compound; system; method; remark; wall energy [mJ/m²]
the 180° domain wall on (11-20) in wurtzite AgI; the armchair inversion boundary, at -3% biaxial strain across the polar axis; HSE06 on r²SCAN+rVV10 geometries; "not checked against measurements; the cell's two walls may interact; the functionals may have ended in unlike forms of the wall; a lower form on the path isn't counted"; 69.4